Computed values

compound & symmetry & method & remark & result & expt. \\
\hline
FeCoGa2 & P4/mmm, No. 123 & DFT-r2SCAN & - & highest magnetic moment on any atom 2.29 μ_B; μ0M 0.00 T; Fermi-level spin polarization magnitude 0.00 % & - \\
GeSiS & P2221, No. 17 & r2SCAN+rVV10 & - & density 3.19 g/cm3; energy relative to the most stable decomposition products 98 meV per atom; atomisation energy per atom 4.26 eV per atom & - \\
cubic Li2S & - & derived from diffusion Monte Carlo on cohesion (with LDA's fixed nodes) and from the RPA on formation and cohesion (on r2SCAN's orbitals) & - & RPA underestimation of the cohesive energy 0.18 eV per atom & - \\
Cr2WSe5 & P-3, No. 147 & r2SCAN+rVV10 & the magnetic order is undecided & μ0M 0.43 T; Fermi-level spin polarization magnitude 71 % & - \\
CrRhSn2 & P-3m1 & DFT-r2SCAN & - & formation energy from the elements -0.3 eV per atom & - \\
Zr3TaW2TcNiC4 & P4mm, No. 99 & DFT-PBEsol & - & density 11.03 g/cm3; energy relative to the most stable decomposition products 86 meV per atom; Fermi-level density of states 0.34 per eV per atom & - \\
ThFe3Ni2 & P6/mmm, No. 191 & DFT-r2SCAN & - & magnetization μ_0M (r2SCAN) 1.05 T; anisotropy field μ0H_A (self-consistent r2SCAN) -5.9 T; upper bound on (BH)_max from self-consistent r2SCAN 0 kJ/m³; dimensionless magnetic hardness calculated self-consistently with r²SCAN 0.00 & - \\
MnAu & P4/mmm, No. 123 & DFT-r2SCAN & - & V/N 16 A^3/atom & - \\
Bi2ZnFeTe5 & P-1, No. 2 & r2SCAN+rVV10 & - & density 6.66 g/cm3; energy relative to the most stable decomposition products 77 meV per atom; atomisation energy per atom 2.90 eV per atom & - \\
(001) FeTe2 surface & C2/m, No. 12 & r2SCAN+rVV10 & - & vacuum work function 4.8 eV & - \\
MgCrP4O12 & C2/c, No. 15 & the RPA on the spins' coupling (on r2SCAN+U's orbitals) & too small to rank the orders & RPA energy difference ΔE = E(AFM) − E(FM) 0.0 meV per magnetic atom & - \\
(100) Fe7Al surface & Im-3m, No. 229 & DFT-r2SCAN & - & surface energy σ 2.4 J m⁻² & - \\
Hf2Ag3B3 & P-3m1 & DFT-r2SCAN & - & magnetic moment 0.0 μB/atom & - \\
(11-20) CuNiO3 surface & R3c, No. 161 & DFT-r2SCAN & may be polar & surface energy σ 1.4 J m⁻² & - \\
Co4CuC4 & R3m, No. 160 & DFT-r2SCAN & - & density 6.11 g/cm3; energy relative to the most stable decomposition products 82 meV per atom; atomisation energy per atom 5.84 eV per atom; Fermi-level density of states 0.29 per eV per atom & - \\
MgSiO3 & P21 & SCAN & - & formation energy from the elements -3.0 eV per atom & MgSiO3 (enstatite (orthorhombic), Pbca): formation enthalpy -1546.8 kJ/mol (298.15 K) \\